DFT-HSE06 run on HfMoCN in P-6 finished: electronic density of states near the Fermi level (within about 0.4 eV) = 0.353 states/eV per atom
optB86b-vdW run on HfAuZn₂ in #216 finished: formation enthalpy = -0.3 eV/atom